DFT results

HSE06 run on Ru on W's site beside a vacancy of Se in free-standing monolayer 2H-WSe2 (remark: a hybrid suits the metal reservoir poorly; a lower bound, as the guest's own compounds aren't counted; not checked against measurements) finished: E_form (neutral, W-rich, hcp Ru reservoir) = 2.50 eV, E_form (neutral, Se-rich, hcp Ru reservoir) = 1.53 eV
r²SCAN+rVV10 run on Rh-for-Mo substitution in a freestanding 2H-phase MoTe2 monolayer (remark: not checked against measurements) finished: neutral-state formation energy (reference phases: FCC Rh, BCC Mo) = 1.23 eV
rev-vdW-DF2 run on Ni adatom defect in free-standing monolayer WS2 (2H phase) (remark: not checked against measurements) finished: formation energy of the neutral defect relative to bulk fcc Ni = 1.70 eV
rev-vdW-DF2 run on S on Se's site in free-standing monolayer SnSe (puckered) (remark: a lower bound, as the guest's own compounds aren't counted; not checked against measurements) finished: neutral defect formation energy under Sn-rich conditions, with μ_S referenced to α-S = -0.81 eV, neutral defect formation energy under Se-rich conditions, with μ_S referenced to α-S = -0.13 eV
rev-vdW-DF2 run on substitutional defect Re_Ti in an unsupported TiS3 sheet one monolayer thick (remark: depends on the cell's size; not checked against measurements) finished: formation energy when neutral (from hcp Re and hcp Ti) = 3.55 eV
rev-vdW-DF2 run on Ge-for-S substitution in a freestanding 2H-phase MoS2 monolayer (remark: a lower bound, as the guest's own compounds aren't counted; not checked against measurements) finished: ΔEf, neutral charge state, Mo-rich, Ge supplied by diamond-cubic Ge = 1.83 eV, ΔEf, neutral charge state, S-rich, Ge supplied by diamond-cubic Ge = 3.17 eV
HSE06 run on Ti-for-Se substitution in a freestanding 2H-phase MoSe2 monolayer (remark: not checked against measurements) finished: formation energy when neutral (from hcp Ti and solid Se) = 2.37 eV
r²SCAN+rVV10 run on isolated Se adatom on an unsupported InSe monolayer (remark: the same atoms are lower as another defect; not checked against measurements) finished: neutral-state formation energy with the Se chemical potential set to elemental solid Se = 1.38 eV, E^f(q = 0) at the In-rich limit = 2.58 eV, E^f(q = 0) at the Se-rich limit = 1.38 eV
rev-vdW-DF2 run on an adatom of Ni on free-standing monolayer 1T-HfS2 (remark: not checked against measurements) finished: formation energy of the neutral defect relative to bulk fcc Ni = 0.43 eV
r²SCAN+rVV10 run on an adatom of In on free-standing monolayer h-BN (remark: not checked against measurements) finished: neutral-state formation energy with the In chemical potential set to elemental solid In = 2.32 eV
r²SCAN+rVV10 run on Cl adatom defect on a suspended 1T-ZrSe2 monolayer (remark: depends on the cell's size; not checked against measurements) finished: defect formation energy in the neutral charge state, with the chemical potential set by Cl2 gas = -0.13 eV
r²SCAN+rVV10 run on O on S's site in free-standing monolayer PdS2 (pentagonal) (remark: not checked against measurements) finished: formation energy for q = 0, chemical potentials from O2 gas and α-S = -0.24 eV
rev-vdW-DF2 run on substitutional defect Mg_Ga in an unsupported GaS sheet one monolayer thick (remark: not checked against measurements) finished: formation energy when neutral (from hcp Mg and solid Ga) = 0.09 eV
rev-vdW-DF2 run on vacant S site in free-standing monolayer 1T-PtS2 (remark: not checked against measurements) finished: neutral formation energy referenced to α-S = 1.84 eV, E^f(q = 0) at the Pt-rich limit = 1.34 eV, E^f(q = 0) at the S-rich limit = 1.84 eV